Computed values

compound; space group; method; theoretical VBM–CBM gap [eV]
gallium monoxide (GaO); Immm; evGW0@r2SCAN; 3.75
NaPt2Se3 (sodium platinum selenide); R-3m; r2SCAN0; 2.22